Computed values

When tetragonal MnIn3Cl5 (No. 140) is calculated with HSE06, the computed Eg^dir is 2.51 eV. We ran r2SCAN+rVV10 on Ra2AgCl6 (P21/c) and found that its average atomic basin volume of silver from Bader analysis is 16.8 Å3, its average atomic basin volume of radium from Bader analysis is 29.7 Å3 and its average atomic basin volume of chlorine from Bader analysis is 31.6 Å3.